Computed values

Calculations on CeRh3B in Pm-3m with DFT-r2SCAN yield a mean atoms-in-molecules (AIM) charge on Ce of 1.55 e, a mean atoms-in-molecules (AIM) charge on Rh of -0.49 e and a mean atoms-in-molecules (AIM) charge on B of -0.08 e.